First-principles data

1. Y3ScZn2 (space group P4/mmm): r2SCAN modulus of the zinc nuclear quadrupole coupling e²Qq/h 2.01 MHz, highest nuclear quadrupole resonance frequency of zinc 0.602 MHz
2. ScMg₂Ag₈ (space group C2/m): r2SCAN modulus of the magnesium nuclear quadrupole coupling e²Qq/h 1.85 MHz, highest nuclear quadrupole resonance frequency of magnesium 0.528 MHz
3. NaLiBaGeS₄ (space group I-4): r2SCAN modulus of the sulfur nuclear quadrupole coupling e²Qq/h 23.7 MHz, highest nuclear quadrupole resonance frequency of sulfur 11.9 MHz
4. La₂NiPt₃Sb₄ (space group P-4m2): r2SCAN modulus of the nickel nuclear quadrupole coupling e²Qq/h 2.67 MHz, highest nuclear quadrupole resonance frequency of nickel 1.34 MHz
5. Ti₄Sn₂CN (space group P-3m1): r2SCAN modulus of the nitrogen nuclear quadrupole coupling e²Qq/h 0.173 MHz, highest nuclear quadrupole resonance frequency of nitrogen 0.129 MHz
6. BiGaSe₃ (space group P2₁/m): r2SCAN+rVV10 modulus of the gallium nuclear quadrupole coupling e²Qq/h 23.8 MHz, highest nuclear quadrupole resonance frequency of gallium 12.1 MHz
7. Ca2NiZn2 (space group Ibam): r2SCAN modulus of the nickel nuclear quadrupole coupling e²Qq/h 13.2 MHz, highest nuclear quadrupole resonance frequency of nickel 6.61 MHz, zinc electric field gradient (V_zz) 6.56 ×10²¹ V/m², (V_xx − V_yy)/V_zz at the Zn site 0.70, modulus of the zinc nuclear quadrupole coupling e²Qq/h 19.4 MHz, highest nuclear quadrupole resonance frequency of zinc 5.38 MHz
8. Sr2CoNpO6 (space group P21/c): r2SCAN+U modulus of the cobalt nuclear quadrupole coupling e²Qq/h 100 MHz, highest nuclear quadrupole resonance frequency of cobalt 21.4 MHz
9. Sc₂CuGe (space group P2₁/m): r2SCAN modulus of the germanium nuclear quadrupole coupling e²Qq/h 11.7 MHz, highest nuclear quadrupole resonance frequency of germanium 1.94 MHz
10. columbite CaNb₂O₆: r2SCAN modulus of the niobium nuclear quadrupole coupling e²Qq/h 56.4 MHz, highest nuclear quadrupole resonance frequency of niobium 9.09 MHz
11. tetragonal spinel CuMn₂O₄: r2SCAN+U modulus of the manganese nuclear quadrupole coupling e²Qq/h 12.4 MHz, highest nuclear quadrupole resonance frequency of manganese 3.31 MHz, oxygen electric field gradient (V_zz) 1.55 ×10²¹ V/m², (V_xx − V_yy)/V_zz at the O site 0.83, modulus of the oxygen nuclear quadrupole coupling e²Qq/h 0.962 MHz, highest nuclear quadrupole resonance frequency of oxygen 0.262 MHz
12. InVO₄ (space group C2/m): r2SCAN modulus of the vanadium nuclear quadrupole coupling e²Qq/h 4.29 MHz, highest nuclear quadrupole resonance frequency of vanadium 0.875 MHz